Computed values

Mo₂CuYO₈ (P1̄)
functional: HSE06
remark: doubtful: the cell's symmetry or starting geometry may have kept it from a lower structure
calculated VBM–CBM gap: 1.83 eV